Calculated properties

formula  case  functional  remark  shortest lattice constant [Å]  middle lattice constant [Å]  longest lattice constant [Å]  volume per formula unit [Å³]  largest displacement from an ideal site [Å]
α-PbO2-type TiO2 with 1 Er for Ti and 1 F for O in 8 formula units  lowest arrangement found, stress-free, space group P1  r2SCAN+rVV10  not checked against measurements; the α-PbO2-type cell's phonons weren't tested  4.638  4.957  5.522  31.73  0.33
α-PbO2-type (TiO2)_8 cell with 2 Ti → Ce  one quasi-random cell, stress-free, space group Pc  r2SCAN+rVV10  not checked against measurements; the α-PbO2-type cell is partly reconstructed; the α-PbO2-type cell's phonons weren't tested  4.880  4.963  5.567  33.69  0.45
TiO2 anatase  space group I41/amd, zero stress  r2SCAN+rVV10  not checked against measurements  3.775  3.775  9.528  33.94  0.00
anatase polymorph of TiO2 with substitution of 1 Ti by Y and 1 O by F in every 8 formula units  energetically most favorable arrangement found, stress-free monoclinic cell (Cm)  r2SCAN+rVV10  not checked against measurements  3.776  3.820  10.030  36.17  0.68
Zr-doped brookite TiO2 (1 Zr on Ti sites per 8 f.u.)  fully relaxed, space group P1  r2SCAN+rVV10  not checked against measurements; the brookite cell's phonons weren't tested  5.169  5.483  9.282  32.88  0.19
YScO3 in the ilmenite (FeTiO3-type) structure  space group R-3, zero stress  r2SCAN+rVV10  not checked against measurements; the ilmenite-type cell's phonons weren't tested  5.532  5.532  14.653  64.73  0.14
GeO2 anatase  space group I41/amd, zero stress  r2SCAN+rVV10  not checked against measurements  3.705  3.705  9.021  30.96  0.00
anatase polymorph of TiO2 with substitution of 2 Ti by Y and 2 O by F in every 8 formula units  lowest-energy arrangement identified, zero stress, space group P-1  r2SCAN+rVV10  not checked against measurements; the anatase cell is partly reconstructed  3.661  3.741  10.804  36.53  1.06
TiO2 (anatase, 8 f.u. cell, 7 Ge in place of Ti)  one special quasirandom structure, stress-free, space group P-42m  r2SCAN+rVV10  not checked against measurements  3.708  3.708  9.132  31.39  0.06
α-PbO2-type (TiO2)_8 cell with Ga occupying 1 and V occupying 1 of the Ti positions  relaxed to zero stress, lowest-energy configuration sampled, SG P1  r2SCAN+rVV10  not checked against measurements; the α-PbO2-type cell's phonons weren't tested  4.512  4.861  5.499  30.15  0.11
CdZrO3 in the ilmenite (FeTiO3-type) structure  space group R-3, zero stress  r2SCAN+rVV10  not checked against measurements; the ilmenite-type cell's phonons weren't tested  5.547  5.547  14.815  65.78  0.09
α-PbO2-type (TiO2)_8 cell with 4 Ti → Te  SG P1, 1 SQS cell, unstressed  r2SCAN+rVV10  not checked against measurements; functionals give different forms of the α-PbO2-type cell; the α-PbO2-type cell's phonons weren't tested  5.103  5.235  5.800  38.40  0.70